Simulation summary

DFT-r2SCAN predicts that NaUO3 (Pnma) has a density of 7.29 g/cm³, an energy above competing phases of -54 meV/atom and a cohesive energy of 6.15 eV/atom. When NaUO3 (Pnma) is measured, the density is 7.2 g/cm³ (orthorhombic CaTiO3 type, X-ray density, X-ray powder diffraction).